First-principles data

Crystal; Case; Theory; Remark; Theoretical intrinsic coercivity from the steepest slope of the polarization-reversal path, forward [MV/cm]; E_c,int from the path's maximum slope, backward direction [MV/cm]
wurtzite GaN with Gd on 25% of the cation sites; stress-free, one quasi-random Ga36Gd12N48 cell, uniform polarization reversal through the layered hexagonal structure; r2SCAN; "the same calculation in r2SCAN+rVV10 missed its lab check; real films switch at far lower fields"; 28.2; 26.3